Simulation summary

zinc-blende GaP (F-43m), Cd on Ga's site next to N on P's site, charge -1, C3v symmetry | HSE06 at r²SCAN's lattice | mean distance from N to 3 Ga neighbours (for the defect's N, 64-site cell, one k-point): 1.987 Å